DFT results

aqueous [Y(C$_2$H$_3$O$_2$)$_2$(H$_2$O)$_5$]⁺ ion, tricapped trigonal prismatic, singlet, ligand bound by 4 carboxyl O; ligand, in any protonation state: acetate; B3LYP-D4/C-PCM with no outer waters; O-H bond length of the most positive H 0.971 Å; zero-point energy 580.0 kJ/mol; coordination number of Y 9
aqueous [Ga(C$_5$H$_7$NO$_4$)(H$_2$O)$_3$]⁺ ion, octahedral, singlet, ligand bound by 1 amine N and 2 carboxyl O; ligand, in any protonation state: L-glutamate; B3LYP-D4/C-PCM with no outer waters; O-H bond length of the most positive H 0.974 Å; zero-point energy 546.6 kJ/mol; coordination number of Ga 6
[CoBr(H$_2$O)$_5$]²⁺(aq), octahedral, spin multiplicity 1; B3LYP-D4/C-PCM with no outer waters (remark: a species may have a lower form); O-H bond length of the most positive H 0.976 Å; zero-point energy 344.3 kJ/mol; coordination number of Co 6
[Mo(H$_3$SiO$_4$)(H$_2$O)$_5$]²⁺(aq), octahedral, quartet, ligand bound by 1 O, protonated at O ×3; ligand, in any protonation state: silicate; B3LYP-D4/C-PCM with no outer waters; O-H bond length of the most positive H 0.973 Å; zero-point energy 453.8 kJ/mol; coordination number of Mo 6
aqueous [Ca(C$_3$H$_3$O$_4$)(H$_2$O)$_6$]⁺ ion, dodecahedral, singlet, ligand bound by 2 carboxyl O, protonated at carboxyl O; ligand, in any protonation state: malonate; B3LYP-D4/C-PCM with no outer waters; O-H bond length of the most positive H 0.969 Å; zero-point energy 540.6 kJ/mol; coordination number of Ca 8
[Te(C$_2$H$_3$O$_2$)(OH)$_3$(H$_2$O)](aq), distorted square pyramidal, singlet, ligand bound by 1 carboxyl O; ligand, in any protonation state: acetate; B3LYP-D4/C-PCM with no outer waters; O-H bond length of the most positive H 0.971 Å; zero-point energy 298.4 kJ/mol; coordination number of Te 5
aqueous [Ni(HO2)(H2O2)(O2)(H2O)3], octahedral, quartet, ligand bound by 2 O and 1 OH, protonated at O ×2 and coordinated O; ligand, in any protonation state: peroxide; B3LYP-D4/C-PCM with no outer waters (remark: a ligand is largely a radical, so the oxidation state is only formal); O-H bond length of the most positive H 0.976 Å; zero-point energy 329.5 kJ/mol; coordination number of Ni 6
[Sn(H$_3$SiO$_4$)$_2$(H$_2$O)$_2$](aq), seesaw, singlet, ligand bound by 2 O, protonated at O ×6; ligand, in any protonation state: silicate; B3LYP-D4/C-PCM with no outer waters; O-H bond length of the most positive H 0.972 Å; zero-point energy 382.4 kJ/mol; coordination number of Sn 4
AsO$_2$(HPO$_4$)(OH)²⁻ (aq), tetrahedral, singlet, ligand bound by 1 phosphoryl O, protonated at phosphoryl O; ligand, in any protonation state: phosphate; B3LYP-D4/C-PCM with no outer waters; O-H bond length of the most positive H 0.993 Å; zero-point energy 125.2 kJ/mol; coordination number of As 4
[Ge(C$_2$H$_3$NO$_2$)(OH)$_3$]− in water, trigonal bipyramidal, singlet, ligand bound by 1 O on N and 1 carbonyl O; ligand, in any protonation state: acetohydroxamate; B3LYP-D4/C-PCM with no outer waters; O-H bond length of the most positive H 0.970 Å; zero-point energy 254.0 kJ/mol; coordination number of Ge 5
aqueous [Cd(C2H3N3)2(H2O)4]²⁺, octahedral, singlet, ligand bound by 2 ring N, protonated at ring N ×2; ligand, in any protonation state: 1,2,4-triazole; B3LYP-D4/C-PCM with no outer waters; O-H bond length of the most positive H 0.971 Å; zero-point energy 575.7 kJ/mol; coordination number of Cd 6
[Rh(C$_2$H$_7$NO)(H$_2$O)$_4$]³⁺ in aqueous solution, octahedral, singlet, ligand bound by 1 alcohol OH and 1 amine N, protonated at coordinated alcohol O; ligand, in any protonation state: ethanolamine; B3LYP-D4/C-PCM with no outer waters (remark: a structure keeps a stray imaginary mode); O-H bond length of the most positive H 0.976 Å; zero-point energy 545.4 kJ/mol; coordination number of Rh 6
[MoO$_2$(C$_2$HO$_4$)(C$_2$H$_2$O$_4$)(C$_2$O$_4$)]− in water, distorted octahedral, singlet, ligand bound by 4 carboxyl O, protonated at carboxyl O ×3; ligand, in any protonation state: oxalate; B3LYP-D4/C-PCM with no outer waters; O-H bond length of the most positive H 0.978 Å; zero-point energy 316.9 kJ/mol; coordination number of Mo 6
Hg(C$_3$H$_2$O$_4$)$_2$(H$_2$O)²⁻ (aq), distorted seesaw, singlet, ligand bound by 3 carboxyl O; ligand, in any protonation state: malonate; B3LYP-D4/C-PCM with no outer waters; O-H bond length of the most positive H 0.969 Å; zero-point energy 344.0 kJ/mol; coordination number of Hg 4
aqueous [Cu(C5HF6O2)(H2O)4]⁺, octahedral, doublet, ligand bound by 2 carbonyl O; ligand, in any protonation state: hexafluoroacetylacetonate; B3LYP-D4/C-PCM with no outer waters; O-H bond length of the most positive H 0.972 Å; zero-point energy 427.4 kJ/mol; coordination number of Cu 6
[MoO(C$_2$H$_6$O$_7$P$_2$)(OH)(H$_2$O)$_2$](aq), distorted octahedral, doublet, ligand bound by 2 phosphoryl O, protonated at alcohol O and phosphoryl O ×2; ligand, in any protonation state: 1-hydroxyethane-1,1-diphosphonate; B3LYP-D4/C-PCM with no outer waters; O-H bond length of the most positive H 0.975 Å; zero-point energy 460.4 kJ/mol; coordination number of Mo 6
[Sn(NH$_2$OH)$_2$(H$_2$O)$_2$]²⁺(aq), distorted seesaw, singlet, ligand bound by 2 O on N, protonated at amine N ×2; ligand, in any protonation state: hydroxylamine; B3LYP-D4/C-PCM with no outer waters; O-H bond length of the most positive H 0.972 Å; zero-point energy 358.3 kJ/mol; coordination number of Sn 4